Computed values

| compound | case | method | remark | ⁷³Ge Fermi contact hyperfine interaction [MHz] | b(⁷³Ge) (hyperfine tensor with A∥ = a + 2b) [MHz] |
|---|---|---|---|---|---|
| diamond-cubic Ge | vacancy-fluorine pair (V$_{\mathrm{Ge}}$–F$_{\mathrm{i}}$), at the measured lattice, charge -1, spin 1, about Cs symmetry, nucleus: Ge with 4 Ge at 2.45 to 2.47 Å, 4.17 Å from the atom with the most spin, mean of 2 alike | HSE06 hybrid DFT | the ground state is unsure; probably depends on the cell's size; the isotropic part lacks core polarization | -8.23 | -0.92 |